Crystal; Space group; Theory; Result
MoRb2I2Cl4; I4/mmm; HSE06 hybrid DFT; calculated VBM–CBM gap 1.36 eV
Fe2Y2Ba4O11; Pmc21; r²SCAN+U; "Ba 5p orbital occupancy per atom 5.9; centre of gravity of the occupied Ba 5p states with respect to the top of the valence band -11.13 eV; Y 4d orbital occupancy per atom 1.3; centre of gravity of the occupied Y 4d states with respect to the top of the valence band -2.58 eV; Fe 3d orbital occupancy per atom 5.7; centre of gravity of the occupied Fe 3d states with respect to the top of the valence band -5.35 eV"
Pu2SrRb2O7; Aem2; r²SCAN+U; V/N 17.3 Å^3/atom
PuMnCsF6; P312; r²SCAN+U; "conduction-band density-of-states effective mass 24 m0; effective density of states at the conduction band edge at 300 K 2.9e+21 per cm³; gap to the next-higher conduction band in the same spin channel 0.12 eV; opposite-spin CB edge relative to the overall CB minimum 0.70 eV; density of states effective mass of holes 29 m0; effective valence band density of states (300 K) 3.9e+21 per cm³"